DFT results

## HfZrO4 in P21/c, Bi on Hf's site
r2SCAN, against HSE06's band edges results
donor level below the CBM: 3.46 eV
acceptor ionization energy: 1.91 eV
deepest defect level measured from the nearest band edge: 1.91 eV

## Ca$_{3}$PtZn$_{2}$ in Pnma
r2SCAN meta-GGA results
mean energy for a set of vacant lattice sites: 1.03 eV

## Ta$_{3}$AsTe$_{3}$ in P6$_{3}$/m, (10$\bar{1}$0) surface
r2SCAN meta-GGA results
vacuum work function: 4.76 eV

## Pd$_{2}$P$_{2}$O$_{7}$ in C2/c
r2SCAN meta-GGA results
crystal density: 4.61 g cm⁻³
energy relative to competing phases: -3 meV atom⁻¹
crystal binding energy relative to isolated atoms: 4.79 eV/atom